Q: What does hybrid DFT (HSE06) give for tetragonal Cs3TiF7 (P4/mbm, no. 127)?
A: The optical dielectric constant is 2.26, the RI is 1.50, the birefringence Δn is 0.014, the reflectivity below the band gap is 0.040 and the electronic contribution to the polarizability is 15.8 Å³ per formula unit.

Q: What does DFT (r2SCAN) give for orthorhombic rubidium dysprosium double sulfate (Pnna, no. 52) (at a temperature of 300 K)?
A: The lattice thermal conductivity is 1.8 W/m·K, the isotope-pure lattice thermal conductivity (LTC) is 1.8 W/m·K, the phonon thermal conductivity for a grain size of 100 nm is 1.5 W/m·K, the lattice component of thermal diffusivity is 0.89 mm²/s, the volumetric heat capacity at constant volume is 2.01 MJ/(m³ K) and the mode-heat-capacity-weighted average anharmonic linewidth as a percentage of frequency is 2.2.